Simulation summary

Within GGA-PBE, platinum digermanide(010) surface in Pnnm, #58 (12.6 Å film) is found to have an avg. NN distance rNN of 2.511 angstrom, a film thickness measured between the outermost atomic centers of 10.82 angstrom and a min. internuclear distance of 2.474 angstrom.
Within HSE, Al1 As1 Ga1 Sb1(11-20) surface in P3m1, #156 (6.3 Å film) is found to have a conduction band minimum below the vacuum level of 4.37 eV.
A neutral O vacancy (next to 1 Nb and 1 Sn) in Ba2NbSnO6 in P4/mmm (30-atom cell) was studied in GGA-PBE (remark: doubtful), where its electronic DOS in a window of about ±0.4 eV centered on the Fermi energy equals 0.162 states/eV per atom.
Neutral antisite Mg on the Sb sublattice in Mg6GaSb (magnesium gallium antimonide) in Pmm2, #25 (32-atom cell) was studied in r²SCAN, where its mean radial displacement of the defect's first coordination shell (positive outward) equals -0.024 angstrom and its greatest distance moved by any host atom equals 0.060 angstrom.
Within LAK, a freestanding sheet of Bi2 Ge1 Te4 in R-3m, #166 (2 layers) is found to have a VBM depth below vacuum of 4.96 eV.
Within PET-OMat-S (machine-learned potential), intermetallic BaGa4Sn(11-20) surface in P3m1, #156 (7.1 Å film) is found to have a surface energy γ of 0.35 J/m².
Within SevenNet-l3i5 (machine-learned potential), a neutral missing O atom (site 2 of 2) in InGa3O6 (indium gallium oxide) in R3, #146 (40-atom cell, from the pure elements) is found to have a defect formation enthalpy ΔHf of 4.10 eV.
AlB2-type chromium diboride(11-20) surface (4.4 Å film) was studied in GGA-PBEsol, where its electronic DOS in a window of about ±0.2 eV centered on the Fermi energy equals 0.530 states/eV per atom, its spin polarization near EF equals 21.42 % and its maximum site-projected spin moment equals 0.410 Bohr magnetons.
Within GGA-PBEsol, B27 titanium monosilicide(001) surface (10.0 Å film) is found to have a vacuum work function of 4.13 eV.
Within PW91, C substituting for N (site 5 of 8) in YScIn2N4 in Pm (12.5% C) is found to have a computed largest Eg near the Fermi energy of 0.641 eV and a computed E_LUMO − E_HOMO of 0.000 eV.
Within GGA-PBEsol, a Co atom occupying a Mn lattice site in L10 PtMn (1 in 16) is found to have a substitutional energy of 0.75 eV.
MnCoS2 in P-3m1 was studied in GGA-PBE, where its magnetization M equals 0.57 μB per atom.
Within GGA-PBEsol, Br3 Cl1 Na4 in Pm-3m, #221 is found to have a density of 3.026 g/cm³, an avg. NN distance rNN of 2.931 angstrom, an a of 5.862 angstrom, a mean interatomic distance between chlorine and its 6 nearest neighbouring atoms of 2.931 angstrom and a mean interatomic distance between bromine and its 6 nearest neighbouring atoms of 2.931 angstrom.
Within PET-OMAD-S (machine-learned potential), a (11-20) slab of NaBeAs (sodium beryllium arsenide) in P63/mmc, #194 (5.7 Å film) is found to have a surface energy γ of 0.92 J/m².
CuNiCo4S8 in F-43m was studied in LDA, where its cell volume per atom equals 13.9 Å³/atom.
Within GGA-PBE, a (010) slab of SrZrGaSb (strontium zirconium gallium antimonide) in Amm2, #38 (4.2 Å film) (remark: doubtful) is found to have an electronic DOS in a window of about ±0.2 eV centered on the Fermi energy of 0.817 states/eV per atom.